{"formula": "NiNbO4(001)", "sg": "C2/m, #12", "case": "d_slab = 18.4 Å", "xc": "DFT (r2SCAN)", "mean distance to the nearest neighbour [Å]": 1.856, "distance between the film's outermost nuclei [Å]": 17.09, "shortest distance between two atoms [Å]": 1.755}
{"formula": "ZrNb2VN4(100)", "sg": "Imm2, #44", "case": "d_slab = 7.4 Å", "xc": "DFT (r2SCAN)", "mean distance to the nearest neighbour [Å]": 2.061, "distance between the film's outermost nuclei [Å]": 6.042, "shortest distance between two atoms [Å]": 1.896}
{"formula": "SrMgZnGe2(100)", "sg": "I-4m2, #119", "case": "d_slab = 6.6 Å", "xc": "DFT (r2SCAN)", "mean distance to the nearest neighbour [Å]": 2.714, "distance between the film's outermost nuclei [Å]": 4.961, "shortest distance between two atoms [Å]": 2.479}
{"formula": "lanthanum indate (LaInO3)", "sg": "P63/mmc, #194", "case": "(10-10) face, d_slab = 13.2 Å", "xc": "hybrid DFT (HSE06)", "mean distance to the nearest neighbour [Å]": 2.154, "distance between the film's outermost nuclei [Å]": 12.06, "shortest distance between two atoms [Å]": 2.007}
{"formula": "SrMg2Pt(001)", "sg": "Cmcm, #63", "case": "d_slab = 12.2 Å", "xc": "DFT (r2SCAN)", "mean distance to the nearest neighbour [Å]": 2.828, "distance between the film's outermost nuclei [Å]": 11.03, "shortest distance between two atoms [Å]": 2.690}
{"formula": "RuNi4Al5(101)", "sg": "P4/m, #83", "case": "d_slab = 10.7 Å", "xc": "DFT-PBEsol", "mean distance to the nearest neighbour [Å]": 2.427, "distance between the film's outermost nuclei [Å]": 9.853, "shortest distance between two atoms [Å]": 2.325}
{"formula": "YAgS2(100)", "sg": "C2, #5", "case": "d_slab = 6.6 Å", "xc": "DFT (r2SCAN)", "mean distance to the nearest neighbour [Å]": 2.490, "distance between the film's outermost nuclei [Å]": 6.036, "shortest distance between two atoms [Å]": 2.445}
{"formula": "Ag5Cu4(010)", "sg": "Fmm2, #42", "case": "d_slab = 17.6 Å", "xc": "DFT (r2SCAN)", "mean distance to the nearest neighbour [Å]": 2.596, "distance between the film's outermost nuclei [Å]": 15.86, "shortest distance between two atoms [Å]": 2.436}
{"formula": "MoRh3Zn2", "sg": "P4/mmm", "case": "(101) surface, 5.4 Å film", "xc": "DFT (r2SCAN)", "mean distance to the nearest neighbour [Å]": 2.542, "distance between the film's outermost nuclei [Å]": 4.787, "shortest distance between two atoms [Å]": 2.502}
{"formula": "MgVRu2", "sg": "P4/mmm", "case": "(110) surface, 4.2 Å film", "xc": "DFT (r2SCAN)", "mean distance to the nearest neighbour [Å]": 2.445, "distance between the film's outermost nuclei [Å]": 2.579, "shortest distance between two atoms [Å]": 2.340}
{"formula": "K2PtSb2(100)", "sg": "Cmcm, #63", "case": "d_slab = 13.8 Å", "xc": "hybrid DFT (HSE06)", "mean distance to the nearest neighbour [Å]": 2.956, "distance between the film's outermost nuclei [Å]": 13.05, "shortest distance between two atoms [Å]": 2.646}
{"formula": "TaNb2W2Si10(001)", "sg": "Fmmm, #69", "case": "d_slab = 11.4 Å", "xc": "DFT (r2SCAN)", "mean distance to the nearest neighbour [Å]": 2.579, "distance between the film's outermost nuclei [Å]": 9.293, "shortest distance between two atoms [Å]": 2.516}
{"formula": "Ga5P4Sb(100)", "sg": "I-4, #82", "case": "d_slab = 8.8 Å", "xc": "DFT (r2SCAN)", "mean distance to the nearest neighbour [Å]": 2.382, "distance between the film's outermost nuclei [Å]": 8.648, "shortest distance between two atoms [Å]": 2.260}
{"formula": "V2Se3(110)", "sg": "P-1, #2", "case": "d_slab = 8.0 Å", "xc": "DFT (r2SCAN)", "remark": "not the ground state; doubtful", "mean distance to the nearest neighbour [Å]": 2.437, "distance between the film's outermost nuclei [Å]": 8.625, "shortest distance between two atoms [Å]": 2.296}
{"formula": "Pd3S2(10-11)", "sg": "R32, #155", "case": "d_slab = 8.7 Å", "xc": "DFT (r2SCAN)", "mean distance to the nearest neighbour [Å]": 2.386, "distance between the film's outermost nuclei [Å]": 6.527, "shortest distance between two atoms [Å]": 2.357}
{"formula": "Rh2Pd3(0001)", "sg": "R-3m, #166", "case": "d_slab = 11.1 Å", "xc": "DFT (r2SCAN)", "mean distance to the nearest neighbour [Å]": 2.702, "distance between the film's outermost nuclei [Å]": 8.901, "shortest distance between two atoms [Å]": 2.694}
{"formula": "Fe2NiGa(100)", "sg": "I4/mmm, #139", "case": "d_slab = 3.5 Å", "xc": "DFT-PBEsol", "mean distance to the nearest neighbour [Å]": 2.384, "distance between the film's outermost nuclei [Å]": 2.091, "shortest distance between two atoms [Å]": 2.336}
{"formula": "KLaNb2O6(100)", "sg": "I-42m, #121", "case": "d_slab = 5.6 Å", "xc": "DFT (r2SCAN)", "mean distance to the nearest neighbour [Å]": 2.040, "distance between the film's outermost nuclei [Å]": 4.893, "shortest distance between two atoms [Å]": 1.886}
{"formula": "ScO", "sg": "R-3m", "case": "(11-20) surface, 8.2 Å film", "xc": "DFT (r2SCAN)", "mean distance to the nearest neighbour [Å]": 2.030, "distance between the film's outermost nuclei [Å]": 6.584, "shortest distance between two atoms [Å]": 1.995}
{"formula": "ε-Ti2N", "sg": "P42/mnm", "case": "(001) surface, 4.5 Å film", "xc": "DFT (r2SCAN)", "mean distance to the nearest neighbour [Å]": 1.959, "distance between the film's outermost nuclei [Å]": 3.094, "shortest distance between two atoms [Å]": 1.902}
{"formula": "TiIrCoAl(110)", "sg": "P4mm, #99", "case": "d_slab = 10.6 Å", "xc": "DFT (r2SCAN)", "mean distance to the nearest neighbour [Å]": 2.486, "distance between the film's outermost nuclei [Å]": 8.764, "shortest distance between two atoms [Å]": 2.299}
{"formula": "Ti5Te4(101)", "sg": "I4/m, #87", "case": "d_slab = 3.4 Å", "xc": "DFT (r2SCAN)", "mean distance to the nearest neighbour [Å]": 2.611, "distance between the film's outermost nuclei [Å]": 3.815, "shortest distance between two atoms [Å]": 2.443}
{"formula": "K2N2F(010)", "sg": "C2/m, #12", "case": "d_slab = 3.8 Å", "xc": "DFT (r2SCAN)", "mean distance to the nearest neighbour [Å]": 1.961, "distance between the film's outermost nuclei [Å]": 2.288, "shortest distance between two atoms [Å]": 1.165}
{"formula": "thallium triiodide (TlI3)", "sg": "Pnma, #62", "case": "(010) face, d_slab = 6.2 Å", "xc": "hybrid DFT (HSE06)", "mean distance to the nearest neighbour [Å]": 3.036, "distance between the film's outermost nuclei [Å]": 3.971, "shortest distance between two atoms [Å]": 2.823}
{"formula": "SrPtPdO6(11-20)", "sg": "P312, #149", "case": "d_slab = 7.8 Å", "xc": "DFT (r2SCAN)", "mean distance to the nearest neighbour [Å]": 1.965, "distance between the film's outermost nuclei [Å]": 7.131, "shortest distance between two atoms [Å]": 1.825}
{"formula": "CaBi(110)", "sg": "P4/mmm, #123", "case": "d_slab = 7.9 Å", "xc": "DFT (r2SCAN)", "mean distance to the nearest neighbour [Å]": 3.384, "distance between the film's outermost nuclei [Å]": 5.351, "shortest distance between two atoms [Å]": 3.332}
{"formula": "PtGaSi", "case": "(101)-oriented slab, around 10 Å in thickness, indices relative to the ordered structure's axes, outermost Ga exchanged for Al", "xc": "DFT-PBEsol", "mean distance to the nearest neighbour [Å]": 2.478, "height between the outermost atoms [Å]": 8.261, "distance from a replaced site to the nearest atom of the rest of the film [Å]": 2.528}
{"formula": "Y3Pd2Al(110)", "sg": "P4/mmm, #123", "case": "d_slab = 9.8 Å", "xc": "DFT (r2SCAN)", "mean distance to the nearest neighbour [Å]": 2.909, "distance between the film's outermost nuclei [Å]": 7.586, "shortest distance between two atoms [Å]": 2.802}
{"formula": "InGaAl2P2Sb2(010)", "sg": "Cm, #8", "case": "d_slab = 10.4 Å", "xc": "DFT (r2SCAN)", "mean distance to the nearest neighbour [Å]": 2.459, "distance between the film's outermost nuclei [Å]": 9.363, "shortest distance between two atoms [Å]": 2.307}
{"formula": "In2Al2AsSb3(010)", "sg": "P1, #1", "case": "d_slab = 11.0 Å", "xc": "hybrid DFT (HSE06)", "mean distance to the nearest neighbour [Å]": 2.606, "distance between the film's outermost nuclei [Å]": 9.653, "shortest distance between two atoms [Å]": 2.448}
{"formula": "CsRbOsO4(100)", "sg": "I-4, #82", "case": "d_slab = 6.6 Å", "xc": "hybrid DFT (HSE06)", "mean distance to the nearest neighbour [Å]": 2.063, "distance between the film's outermost nuclei [Å]": 4.827, "shortest distance between two atoms [Å]": 1.757}
{"formula": "cadmium oxide (CdO)", "sg": "I4/m, #87", "case": "(110) face, d_slab = 12.8 Å", "xc": "hybrid DFT (HSE06)", "mean distance to the nearest neighbour [Å]": 2.118, "distance between the film's outermost nuclei [Å]": 10.53, "shortest distance between two atoms [Å]": 2.092}